{"compound": "Cd2Al5", "space_group": "I4/mmm", "system": "(100) surface, 4.4 Å film", "method": "PBEsol", "work function [eV]": 4.3}
{"compound": "Al₂Cu₃Co₃", "space_group": "R-3m, no. 166", "method": "PBEsol", "calculated band gap [eV]": 0.0}
{"compound": "BVS₄", "space_group": "I-4, no. 82", "method": "HSE06", "calculated band gap [eV]": 1.5}
{"compound": "PtCoAl", "space_group": "I4mm", "system": "(100) surface, 6.9 Å film", "method": "LDA", "density of states within about 0.2 eV of the Fermi level [states/eV per atom]": 0.915, "spin polarisation near the Fermi level [%]": -33.54, "largest spin moment on one atom [μB]": 1.762}
{"compound": "PtSnSe₄", "space_group": "P-3m1, no. 164", "system": "P(Se) defect (next to 3 Pt), P doping level: 25%", "method": "r2SCAN", "density of states within about 0.4 eV of the Fermi level [states/eV per atom]": 0.277}
{"compound": "PdCo", "space_group": "P-6m2, no. 187", "system": "(11-20) surface, slab thickness = 5.3 Å", "method": "PBEsol", "density of states within about 0.2 eV of the Fermi level [states/eV per atom]": 1.366, "spin polarisation near the Fermi level [%]": -77.66, "largest spin moment on one atom [μB]": 2.016}
{"compound": "AlInAsSb", "space_group": "R3m, no. 160", "system": "P(As) defect, 1 of 7 replaced", "method": "PBEsol", "lattice constant a [Å]": 4.293, "lattice constant c [Å]": 21.30, "mean distance from the doped site to its 4 nearest neighbours [Å]": 2.510, "change in volume per atom [%]": -0.729}
{"compound": "Al₂TeSe", "space_group": "R3m, no. 160", "system": "sheet, number of layers: 2", "method": "LDA", "ionization energy [eV]": 5.4}